Computed values

Q: What does rev-vdW-DF2 give for solid HfI4 (chain structure, space group C2/c, 4 formula units per primitive cell)?
A: The D_calc is 5.732 g/cc and the lattice constant along the unique axis is 11.694 angstrom.

Q: What does PBE0-D3(BJ)/SMD//B3LYP-D4 give for Si-O cleavage by aqueous HF/HCl in a Si(OSiH3)(OH)2-OSiH3 cluster representing SiO2 (3 further explicit waters, etchant at 1 mol/L, its parts already together, associative path) (remark: this method missed its lab check; in ωB97M-V/SMD it lies below a neighboring minimum, so is no barrier from that side)?
A: The Gibbs energy ΔG of transition state 2 (transfer of hydrogen) relative to the infinitely separated reactants at 25 °C is 43.6 kJ mol⁻¹ and the Gibbs free energy change at 25 °C from the isolated reactants to the third transition state (transfer of hydrogen) is 41.7 kJ mol⁻¹.

Task: estimate the RPBE result for interstitial Sc in Al3Sc in Pm-3m (remark: the same calculation in r2SCAN missed its lab check on diffusion in compounds; its lowest form is Sc on Al's site plus Al interstitial).
Answer: migration energy 0.72 eV, activation enthalpy of diffusion, ΔHf + ΔHm, at stoichiometry and 300 °C 4.57 eV and activated-state energy for the defect jump, measured from the unreconstructed structure 0.63 eV

Q: What does RPBE//r2SCAN+rVV10 give for a full inhibitor layer of isopropanol (bound by iPrOH → C3H7O* + ½ H2) on clean Mo(110) (1.54 nm² cell, 3.9 molecules per nm²) (remark: r2SCAN+rVV10 missed its lab check on layers' densities and losses; the full layer's count is a toss-up)?
A: The layer-averaged reaction energy per molecule is -0.56 eV and the ΔE for re-adding the most weakly bound molecule to the layer is -0.03 eV.

Task: estimate the PBEsol on HSE06 geometries result for substitutional scandium on the silicon site in α-quartz SiO2 in P3221, #154 (charge +1, spin 1, about C1 symmetry, nucleus: O with 1 Si at 1.60 Å and 1 Sc at 1.90 Å, 2.75 Å from the atom with the most spin) (remark: a lower, rearranged state exists).
Answer: a_iso(¹⁷O) -12.6 MHz, b(¹⁷O) in A∥ = a + 2b -7.14 MHz, eQV_zz/h at the ¹⁷O nucleus -2.14 MHz and Voronoi atomic spin population ρ 0.098 electrons

Task: estimate the r2SCAN+rVV10 result for wz-GaN:Ca,Ti with 25% Ca and 25% Ti as percentages of all cation sites (stress-free, one quasi-random Ga24Ca12Ti12N48 cell) (remark: this method missed its lab check).
Answer: εxx^∞ (x ⊥ c) 6.10 and ion-clamped dielectric constant parallel to c 6.15

Task: estimate the r²SCAN result for RuAl in Pm-3m, #221 (in compression along [100], other stresses relaxed).
Answer: ε_trans along [010] at ε_axial = −0.8% 0.3 %, ε_trans along [010] at ε_axial = −2% 0.6 %, ε_trans along [010] at ε_axial = −4% 1.3 %, ε_trans along [010] at ε_axial = −6% 2.0 %, ε_trans along [010] at ε_axial = −8% 2.7 % and ε_trans along [010] at ε_axial = −10% 3.4 %

Task: estimate the ωB97M-V//ωB97X-D3(BJ) result for the gas-phase dissociation Ti(SiH3)(OMe)3⁻ → Ti(OMe)3 + SiH3⁻ (remark: not checked against measurements).
Answer: fragmentation energy at 0 K 1.54 eV

Task: estimate the ωB97M-V/SMD//B3LYP-D4 result for the intermediate in the aqueous cleavage of the Zn-O bond of Zn(OH)(H2O)2-OIn(OH)2(H2O) (a cluster model of an oxide of In, Ga, Zn or Sn, such as IGZO or ITO) by HCl (3 further explicit waters, etchant at 1 mol/L, its parts already together, a path on which the metal first binds the new group; at this point: with the bond whole and a new group other than water on the metal).
Answer: Wiberg bond order (WBO) of the zinc–oxygen bond to the leaving group 0.14, charge of the central Zn in Knizia's intrinsic atomic orbital scheme 1.52 e, IAO partial charge of the leaving oxygen atom -0.99 e and Wiberg bond order of the new Zn–Cl bond 0.30

Task: estimate the r2SCAN+rVV10 result for an ordinary Si-Si bond near the interface between SiO2 and Si(001) (model 2) (1.9 Å into the Si from interface 1, total charge 0, reaction: Si-Si + H2O → Si-OH + H-Si) (remark: one path at one site in one model; not checked against measurements).
Answer: forward activation energy 1.75 eV, energy of the transition state relative to the final state 2.18 eV and EFS − EIS -0.43 eV

Task: estimate the collision-limit rate theory on ωB97M-V//ωB97X-D3(BJ) result for the gas-phase protolysis RhCl(CO)2 + HN(CH3)2 → Rh(N(CH3)2)(CO)2 + HCl (remark: this method missed its lab check on rates; no saddle was found, and the real rate may be far lower; the pair may be trapped as a complex).
Answer: base-10 logarithm of an upper limit to the limiting high-pressure rate constant k∞ in cm³ molecule⁻¹ s⁻¹ at 100 °C -21.3, base-10 logarithm of an upper limit to the limiting high-pressure rate constant k∞ in cm³ molecule⁻¹ s⁻¹ at 200 °C -19.1, base-10 logarithm of an upper limit to the limiting high-pressure rate constant k∞ in cm³ molecule⁻¹ s⁻¹ at 300 °C -17.6 and base-10 logarithm of an upper limit to the limiting high-pressure rate constant k∞ in cm³ molecule⁻¹ s⁻¹ at 400 °C -16.6

Q: What does r2SCAN+rVV10 give for a freestanding (010)-oriented monoclinic HfO2 (P21/c) thin film with a thickness of 6 cation layers (with 1 HCl taken up on each face per 26 Å² cell) (remark: the same calculation in HSE06 missed its lab check; sensitive to the arrangement of H; the k-mesh can miss a band edge)?
A: The depth of the bulk valence band maximum below the average of the two surface vacuum levels is 8.36 eV.

Q: What does DD-RSH-CAM give for substitutional chromium on the calcium site in alpha-CaF2 (remark: this charge state isn't settled)?
A: The d_min(Cr–F), q = -4 is 2.81 angstrom and the Cr off-site displacement, q = -4 is 0.67 angstrom.

Q: What does transition-state theory on PBE0-D3(BJ) give for the gas-phase reaction InMe3 + H2S → InMe2(SH) + CH4 (remark: not checked against measurements; the barrier from the reactants' complex may be much higher)?
A: The log10 of the pseudo-first-order rate constant in s⁻¹ at 100 Pa of co-reactant and 200 °C is -0.3, the log10 of the pseudo-first-order rate constant in s⁻¹ at 100 Pa of co-reactant and 300 °C is 0.2 and the log10 of the pseudo-first-order rate constant in s⁻¹ at 100 Pa of co-reactant and 400 °C is 0.6.

Task: estimate the r2SCAN+rVV10 result for a 4-atom Au cluster on Pt(111) (lowest heaped or upright form) (remark: the program warned about an electronic state).
Answer: d_min(Au-Au) in the cluster 2.67 angstrom, minimum distance to surface Pt atoms 2.63 angstrom, Bader net charge on the supported cluster (positive = electron-deficient) 0.05 e, cluster-projected net spin moment, Hirshfeld scheme 0.0 Bohr magnetons and cluster/support interaction energy with the isolated cluster kept at its adsorbed geometry (positive for attraction) 8.29 eV

Q: What does ωB97X-D3(BJ) give for gaseous Ta(NtBu)(OH)2 (name: (tert-butylimido)dihydroxotantalum)?
A: The q_Hirshfeld(Ta) is 0.66 e, the Hirshfeld partial charge of the tert-butylimido (NtBu) ligand is -0.30 e, the Hirshfeld group charge of each hydroxido ligand is -0.18 e, the Hirshfeld ρs(Ta) is 0.98, the Hirshfeld spin population on the NtBu ligand is 0.00 and the Hirshfeld spin population on each OH ligand is 0.01.

Task: estimate the BEEF-vdW + harmonic transition-state theory on rescaled rev-vdW-DF2 geometries and vibrations result for outward diffusion of O at the Al/Ir-terminated IrAl(110) surface (2.0 O atoms/nm², from its most stable site 2.15 to 4.3 Å deep to that up to 2.15 Å deep) (remark: not checked against measurements; a whole plane shifted sideways, so it may depend on the slab's size).
Answer: common logarithm of the first-order rate constant (s⁻¹) at 200 °C 7.4, common logarithm of the first-order rate constant (s⁻¹) at 300 °C 8.4 and common logarithm of the first-order rate constant (s⁻¹) at 400 °C 9.1

Q: What does ωB97M-V//PBE0-D3(BJ) give for the gas-phase reaction Sn(iPr)(NMe2)3 + HF → SnF(NMe2)3 + C3H8 (remark: not checked against measurements; the barrier from the reactants' complex may be much higher)?
A: The one-step enthalpic barrier at 298 K, measured from the isolated reactants is 88.5 kJ mol⁻¹, the ΔG‡ (298 K, 1 bar), one step, relative to separated reactants is 133 kJ mol⁻¹, the ΔG‡ (500 K, 1 bar), one step, relative to separated reactants is 162 kJ mol⁻¹ and the ΔG‡ (700 K, 1 bar), one step, relative to separated reactants is 191 kJ mol⁻¹.

Q: What does HSE06 on r2SCAN geometries give for interstitial Cu in amorphous LaAlO3 (mean over cells' lowest sites) (remark: not checked against measurements; a learned potential made the glass)?
A: The (+2/+1) level relative to the valence band maximum is 1.96 eV and the (+1/-1) level relative to the valence band maximum is 3.99 eV.

Q: What does PBE0-D3(BJ)//ωB97X-D3(BJ) give for the gas-phase dissociative ionization e⁻ + NEtMe → NEt⁺ (rearranged) + CH3 + 2 e⁻ (parent molecule: ethylmethylaminyl radical) (remark: not checked against measurements)?
A: The thermochemical threshold at 0 K is 10.00 eV.

Task: estimate the r2SCAN+rVV10 result for one H2 molecule in hydrogenated amorphous silicon carbonitride (SiCN:H) with 21% H (modelled as Si46N32C26H28) (at one cell's bottleneck, in a ring of 6 Si, 3 C and 3 N atoms, centred 1.46 Å from the nearest atom of the undisturbed glass, closest contact H to H 1.81 Å) (remark: the glass is a bond-switching model; for the intact gas, which may also react with the glass).
Answer: hop distance over the barrier 2.7 angstrom, maximum host-atom displacement between the endpoints of the migration step 0.4 angstrom, Em of that single hop from its higher-energy site (coarser settings) 0.66 eV and activation energy for that single hop out of the deeper well (coarser computational settings) 0.67 eV

Q: What does LAK give for Rb2Zn5Sb4 in Cmcm (r2SCAN structure, axes b < a < c) (remark: without dispersion, so weakly bound layers or chains may lie too far apart; its Fermi surface is small, so slight doping could change this greatly; it has a gap, or nearly one, in some functional, so may be no metal)?
A: The ballistic-limit conductance per cross-sectional area, current crossing the (111) plane is 0.00501 ×10¹⁵ S/m².

Task: estimate the r²SCAN result for a Ga atom (bonded to 4 O; 3.29 Å from the defect) at an O vacancy (charge 0; the missing O was bonded to 1 Ga and 2 Zn; nearest metals Zn at 1.6 Å, Ga at 1.6 Å, Zn at 2.2 Å, Zn at 2.6 Å and Ga at 3.3 Å) in a-InGaZnO (In:Ga:Zn = 1:3:6) (remark: such values missed their lab check; a learned potential made the glass).
Answer: ⁷¹Ga quadrupole coupling constant (C_Q) 26.1 MHz and electric field gradient asymmetry parameter 0.30

Q: What does ωB97M-V//ωB97X-D3(BJ) give for gaseous TaH2 (name: tantalum dihydride) (remark: not checked against measurements; a ground state's spin is unsure; not a one-electron transition, so may not be a spectrum's first strong band)?
A: The EA_v is 0.82 eV and the anion VDE is 0.95 eV.

Task: estimate the LC-ωPBE-D3(BJ)/SMD//B3LYP-D4 result for neutral In–P bond hydrolysis in In(OH)2(H2O)–PH2 (InP cluster model) in water (2 further explicit waters, in pure water, hydrolysis) (remark: this method missed its lab check; includes the metal's uptake of water; the metal may hold too few waters).
Answer: ΔGRC relative to isolated reactants (T = 25 °C) -0.4 kJ mol⁻¹, G_rel of the first TS (H transfer) at 25 °C, referenced to the free reactants 78.0 kJ mol⁻¹, Gibbs free energy of the intermediate (bond intact, no new ligand other than water on the metal) relative to the separated reactants at 25 °C 27.0 kJ mol⁻¹, Gibbs energy at 25 °C of the second transition state, where the indium–phosphorus bond breaks, referenced to infinitely separated reactants 41.8 kJ mol⁻¹ and relative free energy of the product complex (PC) at 25 °C, with the sum of the isolated reactants set to zero 39.2 kJ mol⁻¹

Q: What does rev-vdW-DF2 give for SiH3SiHSiH3 on the silicon-terminated (021) surface of C49-phase TiSi2 (lattice parameters a < c < b) (remark: this method missed its lab check)?
A: The formation energy ΔEf with respect to gaseous SiH4 and H2 is -1.25 eV.

Q: What does HSE06 give for a nitrogen antisite on the silicon site in beta-Si3N4 (net spin 1 μB at charge -4 and 0 μB at charge -5) (remark: one charge is never the lowest (negative U); the same atoms are lower as another defect; an unsure charge correction)?
A: The mass-weighted lattice relaxation ΔQ between the -4 and -5 charge states is 3.50 amu^½ Å and the maximum ionic displacement between the -4 and -5 charge states is 0.59 angstrom.

Task: estimate the ωB97M-V/SMD//B3LYP-D4 result for the aqueous oxidation of the Si-Si bond of SiH-Si at a corner of a ten-atom cage cut from silicon and capped with H, as on a (111) face (a cluster model of silicon) by H2O2 (3 further explicit waters, etchant at 1 mol/L, one-step oxidation) (remark: this method missed its lab check; the change with temperature is unreliable).
Answer: ΔG‡(80 °C, largest rise from reactants or any earlier minimum) 131.9 kJ mol⁻¹ and common logarithm of the transition-state theory (TST) rate per bond per second in 1 molar etchant at 80 °C -6.6

Q: What does r2SCAN+rVV10 give for the reaction BH3(g) → BH2* + H* (dissociative adsorption; BH2 goes to the Ge atom and H to the Si atom) at the two atoms of one dimer (bare Si and bare Ge) on Si(001)-(2×1) with all other surface sites capped by H (2.36 nm² cell) (remark: not checked against measurements)?
A: The binding energy before reaction (negative if bound) is -2.01 eV.

Task: estimate the r2SCAN+rVV10//rev-vdW-DF2 result for the reaction MoH2Cp2* → MoHCp2* + H* on Si-terminated Mo3Si(110) (remark: the same calculation in rev-vdW-DF2 missed its lab check).
Answer: reaction barrier measured from the adsorbed reactant 0.36 eV and TS energy vs. gas-phase reactant -1.10 eV

Q: What does r²SCAN give for ruthenium in an interstitial position in 4H-SiC (4H polytype, charge -2) (remark: such values missed their lab check)?
A: The initial-state C 1s ΔBE referenced to the defect-free host (1 atom, distance to defect center 2.1 Å, algebraic minimum over 2 nonequivalent sites at that distance) is -0.80 eV, the mean C 1s BE shift vs. defect-free bulk in the initial-state approximation (3 atoms 2.1 Å from the defect centre, higher-valued of 2 groups at this distance) is -0.73 eV and the C 1s core-electron binding energy shift ΔCEBE referenced to defect-free bulk (initial-state model, mean of 5 atoms at a distance of 3.6 Å from the defect centre) is -0.67 eV.

Task: estimate the rev-vdW-DF2 result for IrCl3* + Si(CH3)3* → IrCl2* + SiCl(CH3)3* on Ir(111) (remark: this method missed its lab check).
Answer: activation energy Ea (reference: reactants adsorbed separately) 1.45 eV